r2SCAN+rVV10 predicts that orthorhombic Co$_{3}$Bi (space group Cmcm) has a formation enthalpy of 0.39 eV per atom.
r2SCAN+rVV10 predicts that monoclinic ZnAl$_{2}$GeSe$_{6}$ (space group Cc) has a formation enthalpy of -0.70 eV per atom.
DFT-r2SCAN predicts that CaIrO3-type Al$_{2}$O$_{3}$ has a formation enthalpy of -3.02 eV per atom. In experiments on Al2O3 (rhombohedral, R-3c), the formation enthalpy is -1675.7 kJ/mol (298 K).
DFT-r2SCAN predicts that CoNb8N9 (space group P-6m2) has a formation enthalpy of -1.19 eV per atom.